Task: estimate the LAK result for VTaNb2N4 (space group P3m1) (ordered P3m1 structure with 14% unlike-atom pairs) (remark: doubtful: it includes the strain energy of another functional's geometry).
Answer: relative energy taking the P3m1 atomic ordering with 9% unlike-species pairs as zero 0.286 meV per atom

Task: estimate the DFT-LDA result for ordered CrW0.5Mo0.5N2 (space group P-3m1) (ordered P3m1 structure with 18% unlike-atom pairs) (remark: doubtful: it includes the strain energy of another functional's geometry).
Answer: relative energy taking the P3m1 atomic ordering with 9% unlike-species pairs as zero 7.781 meV per atom